Simulation summary

C₂Br₃N (space group P2₁/c), P = 1.5 GPa; r2SCAN+D3(BJ)+SOC; effective mass of electrons 2.06 mₑ
NaCsGeF₆ (space group P312); PBEsol; effective mass of electrons 0.65 mₑ
C5H13Cl3N2Zn (space group P21), at 6 GPa; rVV10; effective mass of electrons 1.41 mₑ
ordered Al₀.₅Ga₀.₅Se (space group Cm); mBJ (remark: doubtful); effective mass of electrons 0.52 mₑ
C₆H₈N₈O₈ (space group C2/m); HSE06+D3; effective mass of electrons 1.46 mₑ
C4H6 (space group C2/m); HISS; effective mass of electrons 0.65 mₑ
C₈H₆N₂O₂S₄ (space group P1̄), P = 1.5 GPa; rVV10; effective mass of electrons 0.75 mₑ
CsCdBiBr6 (space group P312); WC (remark: doubtful: it relaxed to a cell whose proportions differ from the given one's by over 8%); effective mass of electrons 0.81 mₑ
KAuSe (space group P4/nmm); HLE17; effective mass of electrons 0.22 mₑ
ordered Sc₀.₅In₀.₅N (space group P3m1), -3.6% strain along [0001], no Poisson relaxation; r²SCAN; effective mass of electrons 0.22 mₑ
hexagonal LiO (space group P63/mmc), -1.5% uniaxial strain along [1-100]; HSE06; effective mass of electrons 0.83 mₑ
monoclinic zirconia (space group P2₁/c); r²SCAN; effective mass of electrons 1.54 mₑ
ordered Hg₀.₂Zn₀.₈S₀.₆Se₀.₄ (space group I4̄m2); PBEsol; effective mass of electrons 0.10 mₑ
C₃H₁₂GaN (space group R3m); PBEsol (remark: doubtful); effective mass of electrons 2.73 mₑ
C₁₂O₁₂Ru₄S₄ (space group I4̄3m); TASK (remark: doubtful); effective mass of electrons 5.01 mₑ
K₅H₄Br (space group R3̄m); vdW-DF3-opt2 (remark: doubtful); effective mass of electrons 0.60 mₑ
BeP2 (space group P21/c), at 5 GPa; PBEsol (remark: doubtful); effective mass of electrons 0.42 mₑ
RbCl₂ (space group I4/mmm), under biaxial strain of +3% in the (110) plane; HISS; effective mass of electrons 1.41 mₑ
CAuClSe (space group Cmcm), under biaxial strain of -1.5% in the (010) plane; TASK; effective mass of electrons 0.99 mₑ
C6H18SSi2 (space group C2/c), at 8 GPa; HSE06+D3; effective mass of electrons 0.60 mₑ
silicon tetrachloride (SiCl₄) (space group I4̄3m), P = 1 GPa; rVV10; effective mass of electrons 0.72 mₑ
Ge2PN3 (space group P21); PBEsol; effective mass of electrons 0.60 mₑ
InSbS₂ (space group R3m), under biaxial strain of +1.5% in the (0001) plane; r2SCAN+rVV10 (remark: doubtful); effective mass of electrons 0.51 mₑ
IAtCl2 (space group P-1), at 0.5 GPa; rVV10 (remark: doubtful: the gap is so narrow that the bands may be inverted); effective mass of electrons 0.69 mₑ